Simulation summary

Q: What does DFT (r2SCAN) give for an extra Au atom in amorphous SiO2 (charge -1, mean over cells' lowest sites) (remark: a learned potential made the glass)?
A: The Bader charge of Au is -0.64 e and the net spin moment is 0.0 μB.

Q: What does DFT (r2SCAN) give for an Au atom dissolved interstitially in amorphous Si3N4 (charge +1, mean over cells) (remark: a learned potential made the glass; the guest binds to a flaw of the glass in some cells)?
A: The Bader charge of Au (at the start of migration) is 0.29 e, the net spin moment (at the start of migration) is 0.0 μB, the distance from Au to its nearest atom (at the start of migration) is 2.04 Å and the strain energy of the glass (at the start of migration) is 0.82 eV.

Q: What does DFT (r2SCAN) give for an extra Au atom in amorphous W50Si20N30 (relaxed from the largest voids, mean over sites) (remark: a learned potential made the glass)?
A: The Bader charge of Au (at rest) is -0.82 e, the Bader volume of Au (at rest) is 19.6 Å³, the magnetic moment of Au (at rest) is 0 μB and the distance from Au to its nearest atom (at rest) is 2.51 Å.